Computed values

Q: What does rev-vdW-DF2 give for an ordered monolayer of the aminosilane C16H21NSi (O-H* + R-SiMe2(NMe2) → O-SiMe2R* + HNMe2, R = biphenyl-4-yl) on OH-terminated α-Al2O3(0001) with a bridging OH density of 15.3 nm⁻² (areal density 2.56 nm⁻², 2-molecule supercell) (remark: this kind of calculation missed its lab check; such changes were mostly too negative)?
A: The coating-induced vacuum level shift without band bending is 0.35 eV.

Task: estimate the BEEF-vdW on rev-vdW-DF2 geometries result for an ordered monolayer of the phosphonic acid C12H11O3P (R-PO(OH)2 → RPO3H* + H*, R = biphenyl-4-yl, H* on a surface anion) on clean anatase TiO2(101) surface (areal density 5.17 nm⁻², 2-molecule supercell) (remark: this kind of calculation missed its lab check; such changes were mostly too negative; not every molecule is bonded to the surface; protons moved, so the layer isn't quite the equation's product).
Answer: coating-induced vacuum level shift without band bending -1.72 eV

Q: What does rev-vdW-DF2 give for an ordered monolayer of the amine C18H39N (R-NH2 → RNH2*, R = octadecyl) on bare (001) surface of the monoclinic polymorph of WO3 (areal density 3.69 nm⁻², 2-molecule supercell) (remark: this kind of calculation missed its lab check; such changes were mostly too negative)?
A: The coating-induced vacuum level shift without band bending is -1.99 eV.

Q: What does optB88-vdW on rev-vdW-DF2 geometries give for an ordered monolayer of the amine C10H6F17N (R-NH2 → RNH2*, R = 1H,1H,2H,2H-perfluorodecyl) on clean copper (111) surface (areal density 2.6 nm⁻², 1-molecule supercell) (remark: this kind of calculation missed its lab check; such changes were mostly too negative; noisy by about 0.05 eV)?
A: The change in work function after coating (Δφ) is -1.02 eV.

Q: What does BEEF-vdW on rev-vdW-DF2 geometries give for an ordered monolayer of the phosphonic acid C6H7O3P (R-PO(OH)2 → RPO3* + H2, R = phenyl) on bare W(110) (4.72 molecules per nm², 2 per cell) (remark: this kind of calculation missed its lab check; such changes were mostly too negative)?
A: The change in work function after coating (Δφ) is -1.68 eV.

Q: What does optB88-vdW on rev-vdW-DF2 geometries give for an ordered monolayer of the thiol C7H8S (R-SH → RS* + H*, R = benzyl, H* on a surface anion) on bare (-111) surface of the monoclinic polymorph of HfO2 (areal density 2.29 nm⁻², 1-molecule supercell) (remark: this kind of calculation missed its lab check; such changes were mostly too negative)?
A: The coating-induced vacuum level shift without band bending is -0.58 eV.

Q: What does r2SCAN+rVV10 on rev-vdW-DF2 geometries give for an ordered monolayer of the amine C18H39N (R-NH2 → RNH2*, R = octadecyl) on clean Cu2O(111) (areal density 4.84 nm⁻², 3-molecule supercell) (remark: this kind of calculation missed its lab check; such changes were mostly too negative; a non-stoichiometric surface may be more stable; not every molecule is bonded to the surface; includes a rearrangement of the surface)?
A: The coating-induced vacuum level shift without band bending is -2.59 eV.

Q: What does rev-vdW-DF2 give for an ordered monolayer of the phosphonic acid C8H19O3P (R-PO(OH)2 → RPO3* + H2, R = octyl) on bare Co(0001) (3.81 molecules per nm², 1 per cell) (remark: this kind of calculation missed its lab check; such changes were mostly too negative)?
A: The change in work function after coating (Δφ) is -0.86 eV.

Q: What does rev-vdW-DF2 give for an ordered monolayer of the thiol C10H5F17S (R-SH → RS* + ½ H2, R = 1H,1H,2H,2H-perfluorodecyl) on clean silver (111) surface (areal density 2.78 nm⁻², 1-molecule supercell) (remark: this kind of calculation missed its lab check; without the metal adatoms that real thiolates bind; such changes were mostly too negative)?
A: The change in work function after coating (Δφ) is 0.39 eV.

Q: What does r2SCAN+rVV10 on rev-vdW-DF2 geometries give for an ordered monolayer of the thiol C8H18S (R-SH → RS* + ½ H2, R = octyl) on clean gold (111) surface (areal density 5.49 nm⁻², 2-molecule supercell) (remark: this kind of calculation missed its lab check; without the metal adatoms that real thiolates bind; such changes were mostly too negative; without the herringbone reconstruction)?
A: The change in work function after coating (Δφ) is -1.34 eV.

Task: estimate the rev-vdW-DF2 result for an ordered monolayer of the phosphonic acid C18H39O3P (R-PO(OH)2 → RPO3H* + ½ H2, R = octadecyl) on clean molybdenum (110) surface (areal density 3.58 nm⁻², 1-molecule supercell) (remark: this kind of calculation missed its lab check; such changes were mostly too negative).
Answer: change in work function after coating (Δφ) -1.86 eV

Task: estimate the optB88-vdW on rev-vdW-DF2 geometries result for an ordered monolayer of the amine C4H11N (R-NH2 → RNH2*, R = butyl) on bare Ru(0001) (4.54 molecules per nm², 2 per cell) (remark: this kind of calculation missed its lab check; such changes were mostly too negative; noisy by about 0.05 eV).
Answer: change in work function after coating (Δφ) -2.92 eV

Q: What does rev-vdW-DF2 give for an ordered monolayer of the alkyne C14H26 (Si-H* + R-C≡CH → Si-CH=CHR*, R = dodecyl) on Si(111) with a full monolayer of atomic H in atop positions (areal density 5.21 nm⁻², 2-molecule supercell) (remark: this kind of calculation missed its lab check; such changes were mostly too negative)?
A: The coating-induced vacuum level shift without band bending is -1.14 eV.

Task: estimate the r2SCAN+rVV10 on rev-vdW-DF2 geometries result for an ordered monolayer of the silanetriol C6H8O3Si (O-H* + R-Si(OH)3 → O-Si(OH)2R* + H2O, R = phenyl) on β-Si3N4(0001) surface with 6.0 OH/nm² and 6.0 NH/nm² (areal density 2 nm⁻², 1-molecule supercell) (remark: this kind of calculation missed its lab check; such changes were mostly too negative; the silanes aren't cross-linked).
Answer: coating-induced vacuum level shift without band bending -2.03 eV

Task: estimate the optB88-vdW on rev-vdW-DF2 geometries result for an ordered monolayer of the phosphonic acid C10H6F17O3P (R-PO(OH)2 → RPO3H* + ½ H2, R = 1H,1H,2H,2H-perfluorodecyl) on clean tantalum (110) surface (areal density 3.26 nm⁻², 1-molecule supercell) (remark: this kind of calculation missed its lab check; such changes were mostly too negative; noisy by about 0.05 eV).
Answer: change in work function after coating (Δφ) -1.79 eV

Q: What does BEEF-vdW on rev-vdW-DF2 geometries give for an ordered monolayer of the thiol C8H18S (R-SH → RS* + H*, R = octyl, H* on a surface anion) on bare wurtzite ZnO(10-10) (3.98 molecules per nm², 2 per cell) (remark: this kind of calculation missed its lab check; such changes were mostly too negative)?
A: The coating-induced vacuum level shift without band bending is -0.65 eV.